DFT results

Task: estimate the r2SCAN+rVV10 result for the reaction O-SiH2(NHtBu)* → O-SiH2(NH2)* + Me2C=CH2 (alkene elimination; following O-H* + SiH2(NHtBu)2 → O-SiH2(NHtBu)* + tBuNH2; the grafted Si is bonded to one O of the surface) on α-cristobalite SiO2(101) with 4.9 single silanols per nm² (1.63 nm² cell).
Answer: TS distance between the O and H atoms that become bonded 1.40 Å, TS distance between the N and H atoms that become bonded 1.02 Å, TS bond length of the N–C bond that is cleaved 2.26 Å, TS bond length of the C–H bond that is cleaved 1.25 Å, TS bond length of the O–H bond that is cleaved 2.29 Å and lower bound on the size of the imaginary frequency along the reaction coordinate at the TS 469 1/cm